Computed values

ZrNbN2 (P-6m2), (11-20) surface, 6.1 Å film by DFT-PBE -> mean nearest-neighbour distance 2.100 Å, film thickness t from the outermost nuclear positions 4.593 Å, shortest interatomic distance 2.006 Å
orthorhombic ScNbSi2 (No. 31), (010) slab, film thickness 6.9 Å by DFT-PBE -> mean nearest-neighbour distance 2.493 Å, film thickness t from the outermost nuclear positions 5.305 Å, shortest interatomic distance 2.400 Å
rhombohedral ordered Zr0.5Hf0.5C (No. 166), (10-10) slab, film thickness 3.8 Å by DFT (r2SCAN) -> mean nearest-neighbour distance 2.162 Å, film thickness t from the outermost nuclear positions 2.324 Å, shortest interatomic distance 2.138 Å
tetragonal rutile vanadium(IV) oxide, (100) slab, film thickness 9.1 Å by DFT-PBEsol (remark: doubtful) -> mean nearest-neighbour distance 1.832 Å, film thickness t from the outermost nuclear positions 8.809 Å, shortest interatomic distance 1.749 Å
cubic Au3Cd (No. 221), (111) slab, film thickness 7.3 Å by DFT-PBE -> mean nearest-neighbour distance 2.969 Å, film thickness t from the outermost nuclear positions 5.210 Å, shortest interatomic distance 2.964 Å
hexagonal rhenium (Re) (No. 194), (0001) slab, film thickness 15.7 Å by DFT-PBE -> mean nearest-neighbour distance 2.695 Å, film thickness t from the outermost nuclear positions 13.30 Å, shortest interatomic distance 2.662 Å
titanium(IV) oxide (TiO2), (110)-oriented film, ~8 Å thick, outermost O replaced by Se by DFT-PBEsol -> mean nearest-neighbour distance 1.993 Å, thickness between the outermost atoms 8.486 Å, distance from a substituent to the closest unsubstituted atom of the slab 2.447 Å
CaCo2As2, (101) film, about 11 Å thick (on the ordered crystal's own axes), with Ge for the outermost As by DFT-PBEsol -> mean nearest-neighbour distance 2.361 Å, thickness between the outermost atoms 10.31 Å, distance from a substituent to the closest unsubstituted atom of the slab 2.164 Å
orthorhombic ordered In0.5Ga0.5P (No. 31), (100) slab, film thickness 4.0 Å by DFT-PBEsol -> mean nearest-neighbour distance 2.344 Å, film thickness t from the outermost nuclear positions 2.530 Å, shortest interatomic distance 2.288 Å
rock salt zirconium(III) nitride, (001) slab, film thickness 4.6 Å by DFT-PBEsol -> mean nearest-neighbour distance 2.206 Å, film thickness t from the outermost nuclear positions 2.296 Å, shortest interatomic distance 2.206 Å
orthorhombic copper silver sulfide (AgCuS) (No. 63), (100) slab, film thickness 3.9 Å by DFT-PBEsol -> mean nearest-neighbour distance 2.223 Å, film thickness t from the outermost nuclear positions 3.041 Å, shortest interatomic distance 2.156 Å
Pb4SSe2Te (C2/m), (100) surface, 21.3 Å film by DFT-PBEsol -> mean nearest-neighbour distance 2.900 Å, film thickness t from the outermost nuclear positions 20.98 Å, shortest interatomic distance 2.710 Å
trigonal ordered In0.5Al0.5P0.5As0.5 (No. 156), (11-20) slab, film thickness 8.2 Å by DFT-PBE -> mean nearest-neighbour distance 2.445 Å, film thickness t from the outermost nuclear positions 7.092 Å, shortest interatomic distance 2.338 Å
antimonselite (diantimony triselenide), ultrathin sheet, number of layers: 1 by rev-vdW-DF2 -> mean nearest-neighbour distance 2.729 Å, thickness between the outermost atoms 6.328 Å, lattice parameter along the a axis 4.013 Å, b-axis lattice constant 9.753 Å
Sn2ZnO3 (C2/m), (100) surface, 13.3 Å film by DFT (r2SCAN) -> mean nearest-neighbour distance 2.066 Å, film thickness t from the outermost nuclear positions 11.88 Å, shortest interatomic distance 1.968 Å
galena (PbS) (Fm-3m), (110) surface, 6.3 Å film by DFT-PBEsol -> mean nearest-neighbour distance 2.865 Å, film thickness t from the outermost nuclear positions 3.925 Å, shortest interatomic distance 2.865 Å